Simulation summary

Q: What does r²SCAN with semicore states give for an O atom (bonded to 3 In at 2.06 to 2.13 Å) in non-crystalline InGaZnO₄ (no defects, quench #7) (remark: such values missed their lab check; a learned potential made the glass; the sign means little, as η is near 1)?
A: The ¹⁷O quadrupole coupling C_Q (eQV_zz/h) is 4.79 MHz.

Q: What does HSE06 on r²SCAN geometries give for an O atom (neighbours In at 2.09 Å (which has 5 O), In at 2.11 Å (5 O), Ga at 2.14 Å (5 O), In at 2.19 Å (6 O); 3.52 Å from the defect) at interstitial H (charge -1; as H on metal; nearest metals In at 1.9 Å, In at 2.0 Å, Zn at 2.5 Å, Ga at 2.7 Å and Zn at 3.1 Å) in amorphous In-Ga-Zn-O (In:Ga:Zn = 2:2:1) (remark: such values missed their lab check; a learned potential made the glass; usually not the lowest form at this charge; includes a lasting rearrangement of the glass)?
A: The ¹⁷O quadrupole coupling C_Q (eQV_zz/h) is -1.54 MHz and the asymmetry parameter of the nuclear quadrupole interaction is 0.52.

Task: estimate the r2SCAN result for an O atom (bonded to 2 Ga and 1 Zn; 3.62 Å from the defect) at interstitial H (charge -1; as a hydroxyl; nearest metals Zn at 2.4 Å, Ga at 2.4 Å, Ga at 2.9 Å, Ga at 3.1 Å and Ga at 3.6 Å) in a-Ga-Zn-O (cation ratio Ga:Zn = 5:1) (remark: such values missed their lab check; a learned potential made the glass; metals trap two of the electrons, and in HSE06 such forms are almost never as stable as charge +1; includes a lasting rearrangement of the glass).
Answer: ¹⁷O quadrupole coupling C_Q (eQV_zz/h) -5.46 MHz and asymmetry parameter of the nuclear quadrupole interaction 0.69

Q: What does r2SCAN give for an O atom (bonded to 3 Ga; 3.69 Å from the defect) (the higher in coupling of 2 such) at interstitial H (charge -1; as H on metal; nearest metals Ga at 1.5 Å, Ga at 2.9 Å, Ga at 2.9 Å, Ga at 3.0 Å and Ga at 3.3 Å) in non-crystalline Ga₂O₃ (remark: such values missed their lab check; a learned potential made the glass; usually not the lowest form at this charge)?
A: The ¹⁷O quadrupole coupling C_Q (eQV_zz/h) is 6.05 MHz and the asymmetry parameter of the nuclear quadrupole interaction is 0.21.